Simulation summary

reconstructed bare monoclinic HfO<sub>2</sub>(001) with O then replaced by 2 F at 2.8 per nm², recoil ejection of HfF3 from the surface, outward normal recoil on the HfF<sub>3</sub> moiety as a whole, bridging ligands shared with neighbours included, surface coordination 4 Hf-O/3 F-Hf, Hf 1.60 Å down from the highest atom, 1.06 nm² surface cell, 0 K / r2SCAN (remark: not checked against measurements) / energy to remove a neutral HfF<sub>3</sub> fragment to infinity without any relaxation 16.31 eV